DFT results

Task: estimate the transition-state theory on rev-vdW-DF2//r²SCAN+rVV10 result for the reaction Cl* + H* → HCl(g) (recombinative desorption) at neighbouring atoms of two dimers in one row (Ge-Cl and Ge-H) on otherwise clean Si(001)-2×1, with its top two layers of Ge (2.36 nm² cell) (remark: r2SCAN+rVV10 missed its lab check on barriers; a state with two lone dangling bonds may have a lower, spin-polarized form; the products lie above the transition state).
Answer: log10 of the rate constant of crossing the barrier in s⁻¹ (400 °C) 5.2, log10 of the rate constant of crossing the barrier in s⁻¹ (600 °C) 7.0, log10 of the rate constant of crossing the barrier in s⁻¹ (800 °C) 8.1 and log10 of the rate constant of crossing the barrier in s⁻¹ (1000 °C) 8.8

Task: estimate the transition-state theory on rev-vdW-DF2//r²SCAN+rVV10 result for the reaction O-Mo(NtBu)2(NMe2)* + NH3 → O-Mo(NtBu)2(NH2)* + HNMe2 (co-reactant's ligand exchange; following O-H* + Mo(NtBu)2(NMe2)2 → O-Mo(NtBu)2(NMe2)* + HNMe2; the grafted Mo is bonded to one O of the surface) on α-cristobalite SiO2(101) with 4.9 single silanols per nm² (1.63 nm² cell) (remark: r2SCAN+rVV10 missed its lab check on barriers; a higher saddle may lie on the way; a lower path may exist).
Answer: log10 of the rate constant of crossing the barrier in s⁻¹ (from the adsorbed state, 300 °C) 2.8 and log10 of the rate constant of crossing the barrier in s⁻¹ (from the adsorbed state, 400 °C) 4.2

Task: estimate the transition-state theory on HSE06-D3(BJ)//r²SCAN+rVV10 result for the ligand transfer F* + NbCl5 → Cl* + NbFCl4, which hands Cl to a top Ga atom (originally bonded to 3 F and 2 O) on fluorinated beta-Ga₂O₃(010), 11.6 F/nm² (1.37 nm² slab cell) (remark: r2SCAN+rVV10 missed its lab check on barriers; a higher saddle may lie on the way; a lower path may exist; the products lie above the transition state; the surface is metastable, as it has a lower form).
Answer: log10 of the rate constant of crossing the barrier in s⁻¹ (from the adsorbed state, 150 °C) 5.9, log10 of the rate constant of crossing the barrier in s⁻¹ (from the adsorbed state, 250 °C) 7.1 and log10 of the rate constant of crossing the barrier in s⁻¹ (from the adsorbed state, 350 °C) 8.0

Task: estimate the transition-state theory on r²SCAN+rVV10 result for the etch step *TiBr + *Br → TiBr2(g) (the Ti is an adatom, and takes Br from the terrace) on Ti(0001) at a terrace loading of 3.4 Br/nm² (1.19 nm² slab cell) (remark: not checked against measurements; a higher saddle may lie on the way; r2SCAN+rVV10's magnetism here may be an artefact; the products lie above the transition state).
Answer: log10 of the rate constant of crossing the barrier in s⁻¹ (25 °C) 10.9, log10 of the rate constant of crossing the barrier in s⁻¹ (250 °C) 11.7 and log10 of the rate constant of crossing the barrier in s⁻¹ (600 °C) 12.0

Q: What does transition-state theory on HSE06-D3(BJ)//r²SCAN+rVV10 give for the reaction O-H* + O-SiCl3* → (O)2SiCl2* + HCl (later ligand exchange; following O-H* + SiCl4 → O-SiCl3* + HCl; the grafted Si is bonded to one O of the surface) on amorphous InGaZnO₄ with an areal OH density of 6.9 groups/nm² (in-plane supercell area 1.16 nm²) (remark: r2SCAN+rVV10 missed its lab check on barriers; may be largely strain; one patch of a glass that a learned potential made)?
A: The log10 of the rate constant of crossing the barrier in s⁻¹ (100 °C) is 3.7, the log10 of the rate constant of crossing the barrier in s⁻¹ (200 °C) is 5.2, the log10 of the rate constant of crossing the barrier in s⁻¹ (300 °C) is 6.2 and the log10 of the rate constant of crossing the barrier in s⁻¹ (400 °C) is 6.9.

Q: What does transition-state theory on r²SCAN+rVV10 give for the reaction O-H* + Hf(NMe2)4 → O-Hf(NMe2)3* + HNMe2 (first ligand exchange) on hexagonal La₂O₃(0001) hydroxylated to 10.0 OH/nm² (in-plane supercell area 1.20 nm²) (remark: this method missed its lab check on barriers; the products lie above the transition state)?
A: The log10 of the rate constant of crossing the barrier in s⁻¹ (from the adsorbed state, 100 °C) is 9.4, the log10 of the rate constant of crossing the barrier in s⁻¹ (from the adsorbed state, 200 °C) is 10.0, the log10 of the rate constant of crossing the barrier in s⁻¹ (from the adsorbed state, 300 °C) is 10.4 and the log10 of the rate constant of crossing the barrier in s⁻¹ (from the adsorbed state, 400 °C) is 10.7.

Q: What does transition-state theory on r²SCAN+rVV10 give for the etch step *Ga + *OH + HF(g) + H2O(g) → *Ga-F + H2O(g) + H2O(g) (HF turning OH into H2O, with H2O as the proton's relay) on GaN(0001) (0.75 ML OH + 0.25 ML H₂O, occupying all Ga top sites) (1.05 nm² slab cell) (remark: not checked against measurements; a barrierless path may exist; a lower path may exist; other bonds change too; the polar slab has an unscreened field; the products lie above the transition state; the surface is metastable, as it has a lower form)?
A: The log10 of the rate constant of crossing the barrier in s⁻¹ (from the adsorbed state, 25 °C) is 5.2, the log10 of the rate constant of crossing the barrier in s⁻¹ (from the adsorbed state, 250 °C) is 8.6 and the log10 of the rate constant of crossing the barrier in s⁻¹ (from the adsorbed state, 600 °C) is 10.4.

Task: estimate the transition-state theory on rev-vdW-DF2//r²SCAN+rVV10 result for the etch step COF2(g) → COF (on 2 Si) + F (on 1 Si) (COF2 breaking its C-F bond) on clean Si(100)-p(2×2) with buckled dimers (1.18 nm² slab cell) (remark: not checked against measurements).
Answer: log10 of the rate constant of crossing the barrier in s⁻¹ (from the adsorbed state, 25 °C) 6.6, log10 of the rate constant of crossing the barrier in s⁻¹ (from the adsorbed state, 250 °C) 9.1 and log10 of the rate constant of crossing the barrier in s⁻¹ (from the adsorbed state, 600 °C) 10.5

Task: estimate the transition-state theory on r²SCAN+rVV10 result for the etch step (*N)2(*NH)SiH + HF(g) + H2O(g) → (*N)2SiHF···*NH2 + H2O(g) (HF adding across the Si-N back bond (to *NH), with H2O as the proton's relay) on β-Si3N4(0001) with 6.0 NH2 and 6.0 NH per nm² (1.50 nm² cell) (remark: this method missed its lab check on barriers; the products lie above the transition state).
Answer: log10 of the rate constant of crossing the barrier in s⁻¹ (from the adsorbed state, 25 °C) 0.2, log10 of the rate constant of crossing the barrier in s⁻¹ (from the adsorbed state, 250 °C) 5.2 and log10 of the rate constant of crossing the barrier in s⁻¹ (from the adsorbed state, 600 °C) 7.9

Q: What does transition-state theory on rev-vdW-DF2//r²SCAN+rVV10 give for the reaction Ge (adatom) + In (top layer) → Ge (top layer) + In (adatom) (an adatom's exchange into the top layer) on InN(112̄0) surface without adsorbates (in-plane supercell area 1.40 nm²) (remark: not checked against measurements)?
A: The log10 of the rate constant of crossing the barrier in s⁻¹ (400 °C) is 7.7, the log10 of the rate constant of crossing the barrier in s⁻¹ (550 °C) is 8.7 and the log10 of the rate constant of crossing the barrier in s⁻¹ (700 °C) is 9.3.

Task: estimate the transition-state theory on HSE06-D3(BJ)//r²SCAN+rVV10 result for the reaction N-H* + AlCl3 → N-AlCl2* + HCl (first ligand exchange) on AlN(101̄0) surface terminated by one NH₂ per top-layer Al and one H per top-layer N (in-plane supercell area 0.93 nm²) (remark: r2SCAN+rVV10 missed its lab check on barriers; the products lie above the transition state).
Answer: log10 of the rate constant of crossing the barrier in s⁻¹ (from the adsorbed state, 100 °C) 4.3, log10 of the rate constant of crossing the barrier in s⁻¹ (from the adsorbed state, 200 °C) 6.1, log10 of the rate constant of crossing the barrier in s⁻¹ (from the adsorbed state, 300 °C) 7.3 and log10 of the rate constant of crossing the barrier in s⁻¹ (from the adsorbed state, 400 °C) 8.2

Task: estimate the transition-state theory on rev-vdW-DF2//r²SCAN+rVV10 result for the reaction SiH2Cl* → SiHCl* + H* (decomposition of an adsorbed fragment; the group's H moves to a surface Si atom that is three or more bonds from its site, and its Si atom bonds to a surface Si atom that is two bonds from its site) at the two atoms of one dimer (Si-SiH2Cl and Si-Cl) on otherwise bare Si(001)-(2×1) with one P atom immediately beneath the site (in-plane supercell area 2.36 nm²) (remark: r2SCAN+rVV10 missed its lab check on barriers; a bare dimer is flat rather than buckled in some state; a spin crossing wasn't calculated; its electronic state is in doubt).
Answer: log10 of the rate constant of crossing the barrier in s⁻¹ (400 °C) 6.4, log10 of the rate constant of crossing the barrier in s⁻¹ (600 °C) 7.9, log10 of the rate constant of crossing the barrier in s⁻¹ (800 °C) 8.8 and log10 of the rate constant of crossing the barrier in s⁻¹ (1000 °C) 9.5

Task: estimate the transition-state theory on rev-vdW-DF2//r²SCAN+rVV10 result for the reaction O-H* + (O)2Zr(NMe2)2* → (O)3Zr(NMe2)* + HNMe2 (later ligand exchange; following O-H* + Zr(NMe2)4 → O-Zr(NMe2)3* + HNMe2 and then O-H* + O-Zr(NMe2)3* → (O)2Zr(NMe2)2* + HNMe2; the grafted Zr is bonded to four O of the surface) on hydroxylated m-ZrO₂(1̄11), OH_br density = 4.5 nm⁻² (br = bridging) (in-plane supercell area 1.33 nm²) (remark: r2SCAN+rVV10 missed its lab check on barriers; may be largely strain; the products lie above the transition state).
Answer: log10 of the rate constant of crossing the barrier in s⁻¹ (from an intermediate, 100 °C) 4.8, log10 of the rate constant of crossing the barrier in s⁻¹ (from an intermediate, 200 °C) 6.4, log10 of the rate constant of crossing the barrier in s⁻¹ (from an intermediate, 300 °C) 7.4 and log10 of the rate constant of crossing the barrier in s⁻¹ (from an intermediate, 400 °C) 8.2

Q: What does transition-state theory on r²SCAN+rVV10 give for the ligand transfer F* + Ga(NMe2)3 → NMe2* + GaF(NMe2)2, which hands NMe2 to a top Hf atom (originally bonded to 6 F) on (100) facet of HfF₄ (1.52 nm² slab cell) (remark: this method missed its lab check on barriers; a higher saddle may lie on the way; a lower path may exist; the products lie above the transition state)?
A: The log10 of the rate constant of crossing the barrier in s⁻¹ (from the adsorbed state, 150 °C) is 2.6, the log10 of the rate constant of crossing the barrier in s⁻¹ (from the adsorbed state, 250 °C) is 4.4 and the log10 of the rate constant of crossing the barrier in s⁻¹ (from the adsorbed state, 350 °C) is 5.7.

Task: estimate the transition-state theory on rev-vdW-DF2//r²SCAN+rVV10 result for the etch step *WO2 + *O → WO3(g) (the W is an adatom, and takes O from the terrace) on W(110) at a terrace loading of 8.0 O/nm² (1.13 nm² slab cell) (remark: not checked against measurements; a higher saddle may lie on the way; the products lie above the transition state).
Answer: log10 of the rate constant of crossing the barrier in s⁻¹ (25 °C) 0.4, log10 of the rate constant of crossing the barrier in s⁻¹ (250 °C) 5.9 and log10 of the rate constant of crossing the barrier in s⁻¹ (600 °C) 8.8

Q: What does transition-state theory on RPBE//r²SCAN+rVV10 give for the reaction Cl* + H* → HCl(g) (recombinative desorption) at neighbouring atoms of two dimers in one row (Ge-Cl and Ge-H) on otherwise clean Ge(001)-2x1 strained in plane by −1.5% (in-plane supercell area 2.48 nm²) (remark: r2SCAN+rVV10 missed its lab check on barriers; the products lie above the transition state)?
A: The log10 of the rate constant of crossing the barrier in s⁻¹ (300 °C) is 3.3, the log10 of the rate constant of crossing the barrier in s⁻¹ (400 °C) is 4.7 and the log10 of the rate constant of crossing the barrier in s⁻¹ (500 °C) is 5.8.